First-principles data

Within RPBE, a neutral oxygen vacancy (Vac_O) (next to 1 Ti and 2 V) in orthorhombic TiVO4 in Cmmm, No. 65 (24-atom supercell, referenced to the pure elements) (remark: doubtful: it includes the strain energy of another functional's geometry) is found to have an E_form of 3.0 eV.
Within GGA-PBEsol, Mg2Pt3O8 in R-3m is found to have a volume per atom of 12 Å3/atom.
Within GGA-PBE, an isolated sheet of rhombohedral GeSb2Se2Te2 in R3m, No. 160 (1L) (remark: doubtful) is found to have an electron affinity χ of 5.1 eV.
monoclinic SnGe2O6 in C2, No. 5 was studied in rigid-ion Morse (force field), where its volume per atom equals 18 Å3/atom.